Formula & Symmetry & Functional & Remark & Mixing enthalpy with respect to Ama2 YCuSnS3 and Ama2 YCuSnSe3 [meV/atom] \\
\hline
YCuSnSeS2 & No. 9 & HSE06 & doubtful: it includes the strain energy of another functional's geometry & -3.824 \\